Computed values

ωB97M-V/SMD//B3LYP-D4 gives the second transition state in the aqueous cleavage of the Si-C bond of Si(OH)3-CH2SiH3 (a cluster model of SiC or SiCO) by F⁻ (no further explicit waters, etchant at 1 mol/L, associative path; at this point: Si-C breaks and H transfer) a Si-C Wiberg bond order (bond to the leaving group) of 0.12, an intrinsic atomic orbital charge on the central Si of 1.96 e and an intrinsic atomic orbital charge on the leaving C of -1.24 e.